HSE predicts that an yttrium dopant on a titanium site in rutile TiO$_{2}$ (charge 0, spin 1/2, about C1 symmetry, nucleus: Y with 6 O at 2.15 to 2.20 Å, part of the defect, 3.52 Å from the atom with the most spin) (remark: the isotropic part lacks core polarization) has an isotropic HFCC of ⁸⁹Y of 0.27 MHz and an Y-89 axial HFCC b (A∥ = a$_{iso}$ + 2b) of -0.06 MHz. r2SCAN on HSE06 geometries gives a silicon-on-carbon antisite defect next to a magnesium dopant on a silicon site in 4H-SiC (4H polytype, charge +1, spin 1/2, on the hexagonal site of Si and the quasi-cubic site of C, about Cs symmetry, nucleus: C with 3 Si at 1.87 to 1.99 Å and 1 Mg at 2.14 Å, 2.33 Å from the atom with the most spin, mean of 2 alike) (remark: this charge is never the stable one) a N↑ − N↓ in the atom's Voronoi cell of 0.074 electrons. RPBE on r2SCAN geometries gives dissolved V in HfB2 in P6/mmm (rich limits set by the pure elements or spontaneous vacancies, ignoring other compounds) (remark: not checked against measurements; may not be converged with the cell's size; this route is in doubt) a Hf-rich equilibrium activation enthalpy of interstitial diffusion, with its most stable site as the zero of energy of 10.50 eV and a B-rich equilibrium activation enthalpy of interstitial diffusion, with its most stable site as the zero of energy of 13.44 eV. r2SCAN+rVV10 gives a SnS-type PbSnSeTe monolayer in which Sn and Se sit on the upper side and Pb and Te on the lower side (after relaxation of an initially polar structure) (remark: not checked against measurements; another form is lower than the polar one) a r(Pb–Se) at the 5-coordinate Pb site of 2.78 Å, a min. Pb-Te bond length (Pb CN 5) of 3.13 Å, a largest Pb–Te interatomic distance for Pb with 5 neighbours of 3.30 Å, a min. Sn-Se bond length (Sn CN 5) of 2.85 Å, a largest Sn–Se interatomic distance for Sn with 5 neighbours of 3.61 Å and a r(Sn–Te) at the 5-coordinate Sn site of 2.93 Å. r²SCAN predicts that dissolved Si in Au in Fm-3m (remark: this method missed its lab check on differences between solutes; this route is in doubt) has an equilibrium activation energy for diffusion by the vacancy mechanism, relative to its most stable site of 0.23 eV. r2SCAN+rVV10 gives the band of the bend of OH bonded to Si (mixed with the bend of OH bonded to Mo; Mo-O stretch of O bonded to Mo; the higher in wavenumber of 2 such; one mode per cell) at the reacting site after the step O-MoOCl3* + H2O → O-MoOCl2(OH)* + HCl (earlier: MoOCl4 binds at O-H and loses Cl as HCl) on hydroxylated α-cristobalite SiO$_{2}$(101) (single silanols, 4.9 OH/nm²) (cell area 1.6 nm²) (remark: such values missed their lab check in r2SCAN+rVV10; the product may have lower forms) a harmonic wavenumber of 1032 cm⁻¹. ωB97M-V/C-PCM//B3LYP-D4 gives aqueous Ga-N scission with OH⁻ as the etching species (Ga(OH)F(H$_{2}$O)-NHGa(OH)$_{2}$(H$_{2}$O) cluster for GaN) (3 additional explicit water molecules, 1 M etchant, hydrolysis) (remark: this method missed its lab check; the metal has fewer neighbors than in many solids, so may react far more easily than its film; the metal may hold too few waters; ωB97M-V's barriers on metals are below measured ones; forms with a further bridge, which can be much lower, were left out) a largest free energy barrier at 25 °C measured from the reactants or any preceding minimum of 43.3 kJ mol⁻¹ and a log10 of the per-bond transition state theory rate in s⁻¹ at 25 °C in 1 M etchant of 5.2. r²SCAN predicts that interstitial H near the interface of amorphous SiO2 on β-Ga2O3(-201) (0.1 Å into the β-Ga2O3 from interface 2, bonded to 1 O at charge +1, bonded to 1 Ga at charge -1) (remark: one site in one model; one charge is only metastable; the H stays a proton, with its electrons on the stack's own atoms; the same calculation in HSE06 missed its lab check) has a (+1/0) charge transition level above the VBM of β-Ga$_{2}$O$_{3}$ of 4.44 eV. GGA-PBEsol predicts that the band of the bend of CH bonded to two C, Ir and Ru (the 2nd highest in wavenumber of 3 such; one mode per cell) at the reacting site after the step Ru(EtCp)2 → C14H17Ru* + H* (Ru(EtCp)2 dissociates at a C-H bond of an ethyl's CH3) on pristine Ir(111) slab (cell area 1.0 nm²) (remark: not checked against measurements; the product may have lower forms) has an IR intensity per cell with the field normal to the surface of 0.0 km/mol. PBEsol ΔSCF on HSE06 geometries predicts that an added N atom (bonded to 2 In at 2.04 to 2.08 Å and 2 Hf at 2.06 to 2.18 Å; 0.1 Å into the amorphous In2O3 from the interface) at an O vacancy with 2 N in place of 2 O beside it (charge +6; 0.7 Å into the amorphous In2O3 from the interface) in a stack of a-HfO$_{2}$/a-In$_{2}$O$_{3}$ stack (remark: atoms' shifts narrowly missed their lab check; one small model of the interface; includes a wider rearrangement of the stack; an unsure alignment; atoms move off their sites; the defect has rebonded away from its first site) has a N 1s core-electron binding energy (CEBE) relative to E$_{v}$ of amorphous In$_{2}$O$_{3}$, after one-point calibration to experiment of 394.92 eV. HSE predicts that N on O's site next to P on Ge's site in alpha-quartz GeO2 in P3121 (in its lowest form at each charge) (remark: the pair may not be bound; not checked against measurements) has a relaxation volume at charge +1, Fermi level at the top of the valence band of -10.3 Å^3 and a relaxation volume in charge state +1 with the Fermi level at the conduction band minimum of -1.3 Å^3. ωB97X-D3(BJ) predicts that the reactant complex of the gas-phase abstraction Al(CH3CH(CH3)O)(CH3)2 + CF3 → Al(CH3CH(CH2)O)(CH3)2 + CHF3 (doublet state) has an entropy with respect to the infinitely separated reactants (298 K, 1 bar) of -165.3 J/(mol K), an Al–C distance for the extra bond between the two reactants of 2.62 Å, a MBO of the extra Al–C bond between the two reactants of 0.17, a net Hirshfeld charge on the first reactant moiety of -0.15 e and a spin density summed over the first reactant's atoms of 0.15.